DFT results

amorphous In-Ga-Zn-O (In:Ga:Zn = 2:1:3), nearest metal to an H on metal at interstitial H (charge -1) by LAK on r²SCAN geometries (remark: such values missed their lab check; a learned potential made the glass; some sites aren't minima in HSE06; some sites include a lasting rearrangement of the glass; most sites probably have a lower form) -> size of the quadrupole coupling C_Q of ⁶⁷Zn (mean over 17 sites where that is Zn) 19.5 MHz, size of the quadrupole coupling C_Q of ⁶⁷Zn (lowest of 17 sites where that is Zn) 8.4 MHz, size of the quadrupole coupling C_Q of ⁶⁷Zn (highest of 17 sites where that is Zn) 38.9 MHz, scatter (1σ) of the size of the quadrupole coupling C_Q of ⁶⁷Zn (over 17 sites where that is Zn) 7.1 MHz
amorphous In-Ga-Zn oxide (In:Ga:Zn = 1:3:2), nearest metal to an H on metal at interstitial H (charge -1) by HSE06 on r²SCAN geometries (remark: such values missed their lab check; a learned potential made the glass; some sites aren't minima in HSE06; some sites include a lasting rearrangement of the glass; most sites probably have a lower form) -> size of the quadrupole coupling C_Q of ⁶⁷Zn (mean over 14 sites where that is Zn) 22.9 MHz, size of the quadrupole coupling C_Q of ⁶⁷Zn (lowest of 14 sites where that is Zn) 6.6 MHz, size of the quadrupole coupling C_Q of ⁶⁷Zn (highest of 14 sites where that is Zn) 37.6 MHz, scatter (1σ) of the size of the quadrupole coupling C_Q of ⁶⁷Zn (over 14 sites where that is Zn) 9.2 MHz, size of the quadrupole coupling C_Q of ⁶⁷Zn (mean over the 11 sites where it's bonded to 3 O and 1 H) 23.4 MHz, size of the quadrupole coupling C_Q of ⁶⁷Zn (mean over the 3 sites where it's bonded to 4 O and 1 H) 21.3 MHz
amorphous In-Zn mixed oxide with a molar In-to-Zn ratio of 1:3, nearest metal to an H on metal at an O vacancy holding one H (charge -1; with two electrons trapped on metals) by HSE06 on r²SCAN geometries (remark: such values missed their lab check; a learned potential made the glass; most sites may ionize in a larger cell; some sites aren't minima in HSE06; some sites include a lasting rearrangement of the glass; most sites are probably less stable than at charge +1) -> size of the quadrupole coupling C_Q of ⁶⁷Zn (mean over 23 sites where that is Zn) 21.4 MHz, size of the quadrupole coupling C_Q of ⁶⁷Zn (lowest of 23 sites where that is Zn) 11.7 MHz, size of the quadrupole coupling C_Q of ⁶⁷Zn (highest of 23 sites where that is Zn) 34.9 MHz, scatter (1σ) of the size of the quadrupole coupling C_Q of ⁶⁷Zn (over 23 sites where that is Zn) 6.1 MHz
amorphous In-Ga-Zn oxide (In:Ga:Zn = 3:2:1), nearest metal to an H on metal at an O vacancy holding one H (charge -1; with two electrons trapped on metals) by HSE06 on r²SCAN geometries (remark: such values missed their lab check; a learned potential made the glass; most sites may ionize in a larger cell; some sites include a lasting rearrangement of the glass; most sites are probably less stable than at charge +1) -> size of the quadrupole coupling C_Q of ⁶⁷Zn (mean over 4 sites where that is Zn) 17.3 MHz, size of the quadrupole coupling C_Q of ⁶⁷Zn (lowest of 4 sites where that is Zn) 7.7 MHz, size of the quadrupole coupling C_Q of ⁶⁷Zn (highest of 4 sites where that is Zn) 30.1 MHz, scatter (1σ) of the size of the quadrupole coupling C_Q of ⁶⁷Zn (over 4 sites where that is Zn) 9.5 MHz, size of the quadrupole coupling C_Q of ⁷¹Ga (mean over 15 sites where that is Ga) 22.3 MHz, size of the quadrupole coupling C_Q of ⁷¹Ga (lowest of 15 sites where that is Ga) 10.6 MHz